Task: estimate the PBEsol+DMFT result for the (001) surface of NiGe [P4/nmm] (4.8 Å film).
Answer: largest paramagnetic-state d-shell local moment at long times 0.025 Bohr magnetons, maximum short-time (τ = 0) d-shell moment 0.984 Bohr magnetons and quasiparticle mass renormalisation 1.153

Q: What does r²SCAN give for Co_{Ni} in MgNi4Ti [F-43m] (site fraction 1/16)?
A: The energy of substitution is 0.50 eV.

Q: What does SG4 give for MoNb2Ti (110) [Fm-3m] (t_film = 6.8 Å)?
A: The work function φ is 4.51 eV.

Task: estimate the OFR2 result for As3La2PPd4 [P-4m2].
Answer: density of states N(E) averaged over approximately EF ± 0.4 eV 0.381 states/eV per atom